Computed values

We ran r²SCAN+rVV10 on a loss peak (mostly the O-H stretch of hydrogen-bonded OH bonded to Si) in the infrared difference spectrum (after less before, reacting groups only, field normal to the surface, 20 cm-1 line width) of the step O-HfCl3* + glycol → O-HfCl2(OCH2CH2OH)* + HCl (earlier: HfCl4 binds at O-H and loses Cl as HCl) on α-cristobalite SiO₂(101) slab bearing 4.9 single silanols (≡Si-OH) per square nanometer of surface (1.6 nm² per periodic cell) (remark: not checked against measurements; the product may have lower forms) and found that its IR band strength lost per cell, taken as that of one line with the same peak amplitude is 110 km/mol.